crystal & symmetry & functional & remark & calculated band gap [eV] \\
\hline
GdSeS & P2$_{1}$/c, monoclinic & HSE06 hybrid DFT & - & 0.00 \\
Zr2Fe15Al2 & R-3m & r2SCAN meta-GGA & - & 0.00 \\
Cs$_{2}$SeI$_{6}$ & Fm$\bar{3}$m, cubic & HSE06 hybrid DFT & - & 1.37 \\
potassium bismuth vanadium oxide K$_{3}$Bi$_{2}$V$_{3}$O$_{12}$ & C2/c, monoclinic & HSE06 hybrid DFT & - & 4.15 \\
rubidium lead cadmium fluoride Rb$_{2}$PbCdF$_{6}$ & Fm$\bar{3}$m, cubic & HSE06 hybrid DFT & - & 4.93 \\
Sr8SbAs5 & I-4 & HSE06 hybrid DFT & - & 0.00 \\
rubidium platinum oxide RbPtO$_{2}$ & Cmcm, orthorhombic & HSE06 hybrid DFT & - & 1.66 \\
cesium barium magnesium hydride Cs$_{3}$BaMg$_{2}$H$_{9}$ & P$\bar{3}$m1, trigonal & HSE06 hybrid DFT & - & 3.55 \\
silver manganese selenide Ag$_{5}$MnSe$_{5}$ & C2/m, monoclinic & HSE06 hybrid DFT & - & 0.00 \\
Au2AgIn & I-4m2 & HSE06 hybrid DFT & - & 0.00 \\
copper magnesium zinc oxide CuMg$_{14}$ZnO$_{16}$ & Pmmm, orthorhombic & r2SCAN meta-GGA & - & 0.54 \\
cesium lanthanum terbium selenide Cs$_{3}$La$_{2}$TbSe$_{6}$ & C2/m, monoclinic & HSE06 hybrid DFT & 4f levels left out & 2.80 \\
barium uranium oxide Ba$_{2}$UO$_{5}$ & C2/c, monoclinic & HSE06 hybrid DFT & - & 4.09 \\
gold indium aluminum telluride Au$_{2}$InAlTe$_{4}$ & I$\bar{4}$, tetragonal & r²SCAN+rVV10 & - & 0.21 \\
SbAt3Cl8 & P-1 & r²SCAN+rVV10 & - & 0.96 \\
PbAgSeF & P4/nmm, tetragonal & HSE06 hybrid DFT & - & 1.97 \\
cesium actinium protactinium sulfide Cs$_{2}$AcPaS$_{4}$ & P2/m, monoclinic & HSE06 hybrid DFT & - & 0.00 \\
chromium titanium selenide Cr$_{2}$TiSe$_{4}$ & C2/m, monoclinic & HSE06 hybrid DFT & - & 0.21 \\
Li5ReN4 & Pmmn & HSE06 hybrid DFT & - & 4.08 \\
InSnSbSe & R3m & HSE06 hybrid DFT & - & 0.00 \\
Cr$_{3}$CoP$_{6}$Te$_{2}$O$_{24}$ & P1, triclinic & HSE06 hybrid DFT & - & 2.06 \\
HfTi6Sn4 & R-3m & r2SCAN meta-GGA & - & 0.00 \\
NaTlGa2Te4 & I422 & r²SCAN+rVV10 & - & 1.21 \\
magnesium mercury telluride MgHg$_{2}$Te$_{3}$ & Cmc2$_{1}$, orthorhombic & HSE06 hybrid DFT & - & 1.12 \\